First-principles data

At the G₀W₀@r2SCAN, with spin-orbit coupling where it matters, averaged at 300 K, over all directions level, ScInTe3 [Cmc21] (start: r²SCAN, carriers: electrons) shows an average electron effective mass (G0W0) of 0.47 m_e.

According to G₀W₀@r2SCAN, with spin-orbit coupling where it matters, averaged at 300 K, over all directions, Sr6Nb2O11 [P1] has an average electron effective mass (G0W0) of 1.11 m_e.

According to G₀W₀@r2SCAN, with spin-orbit coupling where it matters, averaged at 300 K, over all directions, CdAg₂GeSe₄ [Pna2₁] has an average electron effective mass (G0W0) of 0.115 m_e.